Calculations on the gas-phase dissociative ionization e⁻ + Mo(NtBu)2(NMe2)2 → Mo(NtBu)2(NMe2)⁺ + NMe2 + 2 e⁻ with r²SCAN-D4//ωB97X-D3(BJ) (remark: not checked against measurements) yield a thermochemical threshold energy at 0 K of 9.28 eV.

With rev-vdW-DF2, we obtain for SiI(CH3)3 on Cu(111) a shortest bond from adsorbate I to surface Cu of 2.78 Å, a longest C-Si bond length within the adsorbate of 1.87 Å and a Si-I bond length within the adsorbate of 2.55 Å.

With HSE06, we obtain for a-In-Ga-Zn-O (In:Ga:Zn = 2:1:2) containing an H_i defect (local coordination 2 In, mean of 4 sites) (remark: a learned potential made the glass; probably too shallow; leaves out levels buried in the valence band) a filled Kohn-Sham level of H relative to the conduction band minimum (charge -1) of -1.88 eV.

With HSE06, we obtain for B on Si's site next to P on Si's site in alpha-quartz SiO2 (P3221) (charge +1, spin 1/2, about C1 symmetry, nucleus: O with 2 Si at 1.59 to 1.62 Å, 2.64 Å from the atom with the most spin) a net p spin on the atom (in its PAW sphere) of 0.027 electrons.

With PBEsol (partly with r²SCAN force constants) + T-matrix and Boltzmann transport, we obtain for a substitutional Zr impurity at the Ga site (Zr_Ga) in β-gallia (Ga_oct site, charge state +1, n_def = 1 × 10²⁰ cm⁻³, scattering by free carriers not included, isotropic average) (remark: the same calculation in r2SCAN missed its lab check on dopants that give free carriers) a lattice thermal conductivity at 300 K (with only the defect's mass change) of 16.8 W/(m K).

With HSE06, we obtain for the Al_In-H complex near the amorphous Al2O3/bixbyite In2O3(001) interface (in the bixbyite In2O3 region, d = 6.6 Å from interface 1) (remark: one site in one model; its depth differs with its charge; this method missed its lab check) a transition level above valence band of bixbyite In2O3 (+3/+1) of 0.78 eV.

With RPBE//rev-vdW-DF2, we obtain for CF3 on Co(0001) (remark: the same calculation in rev-vdW-DF2 missed its lab check) a formation energy (against HF(g), CH4(g) and H2(g)) of 3.35 eV.

With HSE06, we obtain for Al_ad on free-standing ML 2H-MoSe2 a most stable charge with Fermi level in mid gap of 1 e, a highest stable charge of 1 e and a lowest stable charge of 0.00 e.